| formula | space group | theory | calculated min. direct gap [eV] |
|---|---|---|---|
| Be2AlCrO5 | Cc | DFT-PBE | 1.83 |